Q: What does TASK give for an interface-adjacent O vacancy in the SiO2/4H-SiC(11-20) heterostructure (4.9 Å into the amorphous SiO2 from interface 1, at a site bonded to 2 Si) (remark: one site in one model; shallow levels aren't counted)?
A: The thermodynamically stable charge state with E_F at the 4H-SiC valence band maximum is 2 e and the stable charge state at the CBM of 4H-SiC is 0.00 e.